Calculated properties

According to r²SCAN+U, trigonal Ba3Nb2MoO9 (space group P-3m1) has a dω/dP of the highest-frequency phonon of 5.9 cm-1/GPa, a Gruneisen parameter of the highest phonon mode of 1.38, a minimum mode Grüneisen parameter for frequencies at or above 50 cm-1 of 0.38 and a bulk modulus of 171 GPa.